First-principles data

oxygen vacancy with incorporated sulfur near the interface between amorphous HfO₂ and the amorphous In₃GaZn₂O₈ beneath it, 0.1 Å into the a-HfO₂ from interface 1
functional: r²SCAN
remark: one site in one model; shallow levels aren't counted; includes a wider rearrangement of the stack
stable charge with the Fermi level at the VBM of amorphous In3GaZn2O8: 4 e
stable charge with the Fermi level at the CBM of amorphous In3GaZn2O8: 0.00 e